Computed values

At the r²SCAN+rVV10 level, MnCuF6 (R-3) (remark: not the ground state) shows a total magnetic moment per atom of 0.50 μB per atom.
According to PBEsol+SOC, Fe3N2 (I4/mmm) (+1.5% strain applied along the [100] axis) (remark: not the ground state) has a total magnetic moment per atom of 0.00 μB per atom.
At the vdW-DF2 level, CsNdO2 (R-3m) shows a total magnetic moment per atom of 0.75 μB per atom.
According to hybrid DFT (HSE06), CrAu3 (Pm-3m) has a total magnetic moment per atom of 1.18 μB per atom.